Formula  Symmetry  System  Method  Remark  Result
Cs2Sb2Al2O7  P-3m1  (10-10) facet, 9.9 Å thick film  BLYP  -  ionization potential 3.4 eV
MgCu6Zn6  P6/mmm  (10-11) facet, 3.8 Å thick film  DFT-HSE06  doubtful: it includes the strain energy of another functional's geometry  surface energy 1.1 J/m²
Ca2H3Cl  P-3m1  -  DFT (LDA)  -  theoretical band gap 1.2 eV
Ba4Cu3  C2/m  -  PBEsol+D3(BJ)  -  density of states within about 0.4 eV of the Fermi level 0.867 states/eV per atom
Cr2B  Fddd  -  TASK  -  density of states within about 0.4 eV of the Fermi level 0.729 states/eV per atom
Au2Ag3Zn6  C2/m  -  DFT-PBEsol  -  volume 16 Å³ per atom
MgY2Cu2  P4/mbm  (1 0 0) facet, 7.6 Å thick film  DFT (LDA)  doubtful  density of states within about 0.2 eV of the Fermi level 0.819 states/eV per atom
beta-InSe  P63/mmc  niobium replacing selenium, substitution level 1/16  rVV10  -  net spin moment of the cell 0.946 μB; largest spin moment on one atom 0.526 μB
TaPt  Cmcm  -  MACE-MPA-0 (machine-learned potential)  -  volume 17 Å³ per atom
Hf3Ti2W3C4  P3m1  neutral hafnium vacancy (site 2 of 3), supercell of 48 atoms  DFT-r2SCAN  -  mean outward shift of the defect site's first shell of neighbours 0.031 Å; largest shift of a host atom 0.323 Å
BSF  P21/m  neutral sulfur self-interstitial, 24-atom supercell, referenced to the pure elements  rVV10  -  defect formation energy 1.6 eV
Y3ZnGa3Ge2  P31m  neutral oxygen at an interstitial site, 27-atom supercell, referenced to the pure elements  DFT-r2SCAN  -  defect formation energy -3.3 eV